tungsten interstitial in amorphous Ru50Ti50, starting positions at the largest voids, after relaxation, mean over sites by RPBE on r²SCAN geometries (remark: the same calculation in r2SCAN missed its lab check; a learned potential made the glass; single hops understate the barrier to diffusion) => minimum single-hop barrier 1.01 eV
niobium interstitial in amorphous Ta40W35Si25, starting positions at the largest voids, after relaxation, mean over sites by r²SCAN (remark: this method missed its lab check; a learned potential made the glass; some hops don't start from their lowest state; the glass settled further at some sites; single hops understate the barrier to diffusion) => minimum single-hop barrier 1.97 eV, solution energy at the saddle point of the lowest-barrier hop, relative to bulk Nb 3.24 eV